Simulation summary

[r²SCAN] β-Si3N4, V_N–C_N center, 3-fold Si-coordinated N site (mean distance 1.73 Å) and 3-fold Si-coordinated N site (mean distance 1.74 Å), total magnetic moment 0 μB for q = 0 and 1 μB for q = -1 (remark: this method missed its lab check): charge-state transition level (0/1-) referenced to the VBM = 2.85 eV, charge-state transition level (0/1-) under the CBM = 2.14 eV
[r²SCAN] amorphous InGaZnO_x (In/Ga/Zn molar ratio 2/1/1), O atom (bonded to 1 In and 2 Ga; 1.94 Å from the defect) at interstitial H (charge -1; as a hydroxyl; nearest metals Zn at 2.6 Å, Ga at 2.7 Å, In at 2.7 Å, In at 2.7 Å and Zn at 3.1 Å) (remark: not checked against measurements; a learned potential made the glass; it may ionize in a larger cell; metals trap two of the electrons, and in HSE06 such forms are almost never as stable as charge +1; without the cell's charged background, about 0.2 eV higher per unit of positive charge; with the core hole its sign may differ): ΔEB(O 1s, initial state) with respect to the pristine-film O average = 0.08 eV, initial-state contribution to the O 1s binding energy shift, referenced to the same atom with no defect present = 0.33 eV